DFT results

suspended 10-cation-layer-thick TiO2 membrane cut parallel to the (112) plane of anatase (I41/amd), pristine surface by r2SCAN+rVV10 (remark: not checked against measurements) → surface stress component parallel to the 5.34 Å lattice vector (positive = tensile) -1.43 N/m, surface stress ⊥ 5.34 Å cell edge (+ tensile, − compressive) -0.06 N/m, shear surface stress abs(f_12) (axis 1 along the 5.34 Å lattice vector) 0.00 N/m